DFT results

r²SCAN run on RbMo3Te3 in P63/m finished: magnetic moment = 0.0 μB per atom
r²SCAN+rVV10 run on CsAu2Cd2 in I4/mmm, (112) face finished: vacuum work function = 3.0 eV
r²SCAN run on GaSiPN4 in R-3, (0001) face finished: surface energy γ = 2.0 J/m^2
r²SCAN run on Ti3NbC2N2 in R-3m finished: formation energy from the elements = -1.4 eV/atom
r²SCAN, for the best-conducting or the mean polarisation run on AgPbO2 in R-3m finished: threshold energy for interband transitions to give ε″ = 1 (most conductive or averaged polarisation) = 1.56 eV, energy ħω_pl of the lowest plasma resonance (highest-conductivity or mean polarisation) = 1.01 eV
r²SCAN run on Na2CoF4 in Pbam (remark: the magnetic order is undecided) finished: magnetic moment = 0.0 μB per atom
HSE06 run on ZrBr2 in R-3m finished: calculated minimum direct band gap = 1.84 eV
r²SCAN run on ScZr2 in R-3m finished: ρ = 5.27 g/cm^3, decomposition energy ΔE_d (compound minus competing phases) = 62 meV per atom, cohesive energy per atom = 5.09 eV/atom, N(E_F) = 1.19 per eV per atom
r²SCAN+rVV10 run on Zn7(CN2)6(OH)F in Cm finished: magnetic moment = 0.0 μB per atom
a switching path (energies and Berry phases in r²SCAN+U) run on BaPb3Fe2Nb2O12 in P42nm finished: intrinsic ferroelectric switching field E_sw = 2.6 MV/cm
r²SCAN run on MgS in P63mc finished: formation energy from the elements = -1.6 eV/atom; vs observed: MgS (Fm-3m): formation enthalpy -347 kJ/mol (298 K)
r²SCAN run on Sr3AgHBrF3 in Pmmn finished: mean atomic volume = 20 Å³/atom
HSE06 run on LiBiTe2 in Fdd2 finished: calculated minimum direct band gap = 1.05 eV
r²SCAN+rVV10 run on HfAs2S2 in R-3m finished: shear modulus μ = 19 GPa, Young's modulus E = 48 GPa
r²SCAN run on Ca2Au2Pb in P4/mbm finished: magnetic moment = 0.0 μB per atom
HSE06 run on Fe2CoAs2P4 in P-1 finished: calculated energy gap = 1.4 eV